Calculated properties

MoBiF6 (R-3), neutral Mo-on-Bi antisite, 32-atom cell
functional: GGA-PBEsol
M_tot per cell: 15 Bohr magnetons
largest local spin magnetic moment μ_spin: 2.000 Bohr magnetons

CaMnF6 (P312), Sr_Ca center, 1 in 6
functional: GGA-PBEsol
M_tot per cell: 18 Bohr magnetons
largest local spin magnetic moment μ_spin: 2.477 Bohr magnetons

strontium metaniobate (SrNb2O6) (C2/m), Cl_O center (site 1 of 3), 1 in 18
functional: GGA-PBEsol
M_tot per cell: 1 Bohr magnetons

chalcopyrite AIS, Zr_In center, 25% Zr
functional: SCAN
remark: doubtful: the moment doesn't fit the electron count, so bands are partly filled on this k-mesh
M_tot per cell: 0.795 Bohr magnetons
largest local spin magnetic moment μ_spin: 0.384 Bohr magnetons

YScAs2O8 (I-4m2), V_As⁰ center (site 1 of 2), 36-atom cell
functional: r2SCAN+rVV10
M_tot per cell: 5 Bohr magnetons
largest local spin magnetic moment μ_spin: 1.102 Bohr magnetons

Mg2MnI6, V_Mg⁰ center in a sheet, 36-atom cell
functional: r²SCAN
M_tot per cell: 18 Bohr magnetons
largest local spin magnetic moment μ_spin: 4.617 Bohr magnetons

zircon-type ScVO4 (I41/amd), Re substituting for V, 1 in 8
functional: TASK
M_tot per cell: 2 Bohr magnetons
largest local spin magnetic moment μ_spin: 1.528 Bohr magnetons

In3Al2As2Sb3 (R3m), Sn_Sb center (site 1 of 3), 16.7% Sn
functional: GGA-PBEsol
remark: doubtful
M_tot per cell: 0.273 Bohr magnetons
largest local spin magnetic moment μ_spin: 0.084 Bohr magnetons

CsMnCrF6 (P312), Cr_i⁰ center, 27-atom cell
functional: vdW-DF-C09
M_tot per cell: 30 Bohr magnetons
largest local spin magnetic moment μ_spin: 4.590 Bohr magnetons

Ba3ZrFe2O9 (P-3m1), S substituting for O (next to 2 Fe), 11.1% S
functional: mBJ
M_tot per cell: 8.043 Bohr magnetons
largest local spin magnetic moment μ_spin: 3.562 Bohr magnetons

LiLa2FeO6 (R-3), Rh substituting for Fe, 1 in 4
functional: mBEEF
remark: not the ground state
M_tot per cell: 11 Bohr magnetons
largest local spin magnetic moment μ_spin: 2.442 Bohr magnetons

K2NaCrH6 (Fm-3m), V_H⁰ center, 30-atom cell
functional: TASK
M_tot per cell: 9.997 Bohr magnetons
largest local spin magnetic moment μ_spin: 3.720 Bohr magnetons

Hf2Co12Si7 (P-6), V_Co⁰ center (9-fold site), 42-atom cell
functional: r2SCAN+rVV10
remark: doubtful: the moment doesn't fit the electron count, so bands are partly filled on this k-mesh
M_tot per cell: 10.36 Bohr magnetons
largest local spin magnetic moment μ_spin: 1.359 Bohr magnetons

CuSiO3 (Pmma), P substituting for Si, 25% P
functional: MVS
remark: not the ground state
M_tot per cell: 3 Bohr magnetons
largest local spin magnetic moment μ_spin: 0.537 Bohr magnetons

Cd3Zn3Se5Te (P3m1), Au_Zn center (site 2 of 3), 1 in 12
functional: DD-r2SCANH
remark: doubtful
M_tot per cell: 0.000 Bohr magnetons
largest local spin magnetic moment μ_spin: 0.046 Bohr magnetons

delafossite CuAlO2 (R-3m), Zn substituting for Al, 1 in 7
functional: r2SCAN+D3(BJ)-ATM
M_tot per cell: 1 Bohr magnetons
largest local spin magnetic moment μ_spin: 0.137 Bohr magnetons

AlVO4 (Pnc2), neutral V vacancy, 24-atom cell
functional: GGA-PBEsol
M_tot per cell: 5 Bohr magnetons
largest local spin magnetic moment μ_spin: 0.853 Bohr magnetons

Cs3Li2Br5 (Imm2), neutral Li vacancy, 30-atom cell
functional: r2SCAN+rVV10
M_tot per cell: 1 Bohr magnetons
largest local spin magnetic moment μ_spin: 0.393 Bohr magnetons

CePt2 (Fd-3m), La_Ce center, 25% La
functional: r²SCAN
remark: doubtful: the cells may be in different spin or electronic states, so their differences needn't come from the stated change
M_tot per cell: 3.096 Bohr magnetons
largest local spin magnetic moment μ_spin: 0.992 Bohr magnetons

Sc2ZnO4 (R3m), Ti_Sc center (4-fold site), 1 in 8
functional: optPBE-vdW
M_tot per cell: 0.998 Bohr magnetons
largest local spin magnetic moment μ_spin: 0.765 Bohr magnetons

Li2MgGeTe4 (I-4), I_Te center, 1 in 16
functional: r2SCAN+D3(BJ)-ATM
M_tot per cell: 1 Bohr magnetons
largest local spin magnetic moment μ_spin: 0.234 Bohr magnetons

magnesium silicide (Mg2Si) (Fm-3m), Nb_Mg center, 6.25% Nb
functional: mTASK
M_tot per cell: 3.007 Bohr magnetons
largest local spin magnetic moment μ_spin: 1.742 Bohr magnetons

wolframite nickel(II) tungstate, Pb_Ni center, 1 in 4
functional: HLE17
remark: not the ground state
M_tot per cell: 6 Bohr magnetons
largest local spin magnetic moment μ_spin: 1.641 Bohr magnetons

CsSrCO3F (Amm2), K_Sr center, 1 in 4
functional: GGA-PBEsol
remark: doubtful: it relaxed to a cell whose proportions differ from the given one's by over 8%
M_tot per cell: 0.999 Bohr magnetons
largest local spin magnetic moment μ_spin: 0.101 Bohr magnetons

CoC14N2H18O5 (Pm), P_O center (site 1 of 5), 1 in 5
functional: r2SCAN+rVV10
M_tot per cell: 2 Bohr magnetons
largest local spin magnetic moment μ_spin: 2.084 Bohr magnetons

Ba2NCl (R-3m), S_Cl center, 1 in 7
functional: r2SCAN+D3(BJ)
M_tot per cell: 1 Bohr magnetons
largest local spin magnetic moment μ_spin: 0.146 Bohr magnetons

Sc2ZnVO6 (P1), N_O center (site 3 of 6), 1 in 18
functional: r²SCAN
M_tot per cell: 2 Bohr magnetons
largest local spin magnetic moment μ_spin: 0.795 Bohr magnetons

CdZn2O3 (P21), V_Zn⁰ center (site 1 of 2), 24-atom cell
functional: r²SCAN
M_tot per cell: 2 Bohr magnetons
largest local spin magnetic moment μ_spin: 0.367 Bohr magnetons

AgCN4H4 (P-1), Pt_Ag center, 1 in 4
functional: GGA-PBEsol
M_tot per cell: 1 Bohr magnetons
largest local spin magnetic moment μ_spin: 0.557 Bohr magnetons

Zn3GaAlN4 (Cc), neutral N vacancy (site 1 of 4), 36-atom cell
functional: GGA-PBEsol
M_tot per cell: 1 Bohr magnetons
largest local spin magnetic moment μ_spin: 0.036 Bohr magnetons

calcium fluoride (CaF2) (P-62m), V_F⁰ center (11-fold site), 54-atom cell
functional: r2SCAN+D3(BJ)-ATM
M_tot per cell: 1 Bohr magnetons
largest local spin magnetic moment μ_spin: 0.031 Bohr magnetons

β-SeO2 (Pmc21), As substituting for Se (site 1 of 2), 1 in 8
functional: r²SCAN
M_tot per cell: 1 Bohr magnetons
largest local spin magnetic moment μ_spin: 0.247 Bohr magnetons